First-principles data

- orthorhombic Bi2Se3: HSE06 + spin-orbit coupling 600 K conductivity-to-relaxation-time ratio (undoped) 0.00071 ×10¹⁸ per Ω m s, 900 K conductivity-to-relaxation-time ratio (undoped) 0.027 ×10¹⁸ per Ω m s
- HfZrGa (Fmmm), temp. 600 K: r2SCAN upper cut-off frequency enclosing 50% of the integrated spectral thermal conductivity κ(ω) 65 cm^-1, upper cut-off frequency enclosing 90% of the integrated spectral thermal conductivity κ(ω) 139 cm^-1